Crystal	Symmetry	System	Theory	Remark	Calculated energy band gap [eV]	lab value
CaBAsO₅	No. 152	-	HSE	-	5.17	-
Pt2In	P63/mmc	+1% biaxial strain in the (0001) plane	HSE	-	0.00	-
TaPt₂S₂Se₄	No. 156	+1% [112̄0] uniaxial strain	DFT-LDA	-	0.00	-
Sc₄IrAg₂Zn	No. 166	at 8 GPa	HSE	-	0.00	-
Sr₂AgCuS₂F₂	No. 115	-	TASK	-	2.39	-
Na2LiAg3C6	R32	-	DSH	-	4.54	-
FeRuPt₄Ni₄	No. 99	+1.5% equibiaxial strain in (110)	HSE	-	0.00	-
SiO2	Fd-3m	-	HSE06@PBE	-	7.17	SiO2 (quartz, P3121): band gap = 9.0 eV (approximate)
Al2B2N3As	P3m1	on the lattice of Ga2B2N3As	HSE	-	0.00	-
TaNb₃Mo₃Al	No. 146	-	HSE12s	-	0.00	-
stannite copper cadmium tin sulfide	-	+0.5% [110] uniaxial strain	DFT-LDA	-	0.00	unstrained Cu2CdSnS4 (stannite, I-42m): band gap = 1.29 eV (direct)
Cr₃FeS₄	No. 121	lattice parameters set to Cu₃FeS₄ values	GGA-PBEsol	doubtful	0.00	-
LuAg2	P6/mmm	on the lattice of LuIn2	HSE	-	0.00	-
Pb₄H₆Cl₁₀Si₄	No. 2	at 3 GPa	rVV10	-	1.39	-
Ag2SO3	P21/c	-	DFT-LDA	-	2.12	optical gap = 3.31 eV (powder, UV-vis diffuse reflectance)
magnesium metasilicate	No. 14	+1% equibiaxial strain in (100)	optB86b-vdW	-	4.90	unstrained MgSiO3 (enstatite, Pbca): band gap = 8.8 eV (300 K, normal-incidence specular reflectance)
V6Cr2Mo3In	Immm	at 12 GPa	r²SCAN	-	0.00	-
NaAg2PS4	I-42m	-	GGA-PBEsol	-	1.52	-
triclinic tetrathiafulvalene (C₆H₄S₄)	-	at 2 GPa	r2SCAN+D3(BJ)	-	1.62	-
In₂Al₃NP₄	No. 160	lattice parameters set to Ga₂Al₃NP₄ values	evGW0@r2SCAN	-	0.77	-
h-ZrRuP	P-62m	+1% biaxial strain in the (11-20) plane	LAK	-	0.00	unstrained ZrRuP (hexagonal ZrRuSi type (ordered Fe2P), P-62m): band gap = 0 eV (a metal, no gap)
CuCoSnSe₄	No. 74	+2% equibiaxial strain in (001)	HSEsol	-	0.78	-
Na₂MnSiSe₄	No. 81	-0.5% equibiaxial strain in (100)	GGA-PBEsol	-	1.02	-
SrMg₂Hg₆	No. 71	under biaxial strain of +3.6% in the (001) plane, other dimensions fixed	HSE	-	0.00	-